First-principles data

* Se₂Br₂ (P2₁/c): r²SCAN+rVV10 shifted to the HSE06 gap refractive index extrapolated to infinite wavelength 2.36, optical dielectric constant 5.57, refractive index at 589 nm 2.61, birefringence in the long-wavelength limit 0.437, Δn at 589 nm 0.611, direct absorption onset at α = 1 μm⁻¹ 2.79 eV
* ReRb₂I₂Cl₄ (C2/m): r²SCAN+rVV10 shifted to the HSE06 gap refractive index extrapolated to infinite wavelength 1.97, optical dielectric constant 3.89, refractive index at 589 nm 2.08, birefringence in the long-wavelength limit 0.182, Δn at 589 nm 0.252, Abbe value 8.9
* rock-salt CsF: r²SCAN shifted to the HSE06 gap refractive index extrapolated to infinite wavelength 1.52, optical dielectric constant 2.30, refractive index at 589 nm 1.53, Abbe value 78, direct absorption onset at α = 1 μm⁻¹ 7.82 eV, calculated absorption onset energy minus bandgap 0.56 eV; vs measured: refractive index = 1.48 (emission peak 390 nm), electronic permittivity = 2.17 (low temperature)
* CuHg2GaS4 (I-4): r²SCAN shifted to the HSE06 gap refractive index extrapolated to infinite wavelength 2.87, optical dielectric constant 8.22, refractive index at 589 nm 2.90, birefringence in the long-wavelength limit 0.084, Δn at 589 nm 0.060, direct absorption onset at α = 1 μm⁻¹ 0.99 eV
* C₂₀H₆F₁₂O₁₂S₄ (P-1): r²SCAN+rVV10 shifted to the HSE06 gap refractive index extrapolated to infinite wavelength 1.80, optical dielectric constant 3.22, refractive index at 589 nm 1.90, birefringence in the long-wavelength limit 0.454, Δn at 589 nm 0.651, direct absorption onset at α = 1 μm⁻¹ 3.10 eV
* Rb2Hg(CO3)2 (C2/m): r²SCAN shifted to the HSE06 gap refractive index extrapolated to infinite wavelength 1.67, optical dielectric constant 2.79, refractive index at 589 nm 1.70, birefringence in the long-wavelength limit 0.192, Δn at 589 nm 0.223, direct absorption onset at α = 1 μm⁻¹ 3.27 eV
* IrHgCsF₆ (P312): r²SCAN shifted to the HSE06 gap + spin-orbit coupling refractive index extrapolated to infinite wavelength 1.74, optical dielectric constant 3.04, refractive index at 589 nm 2.25, birefringence in the long-wavelength limit 0.304, Δn at 589 nm 0.970, direct absorption onset at α = 1 μm⁻¹ 2.00 eV
* Rb₂Sb₄S₇ (P-1): r²SCAN+rVV10 shifted to the HSE06 gap refractive index extrapolated to infinite wavelength 2.53, optical dielectric constant 6.41, refractive index at 589 nm 2.79, birefringence in the long-wavelength limit 0.360, Δn at 589 nm 0.504, Abbe value 6.7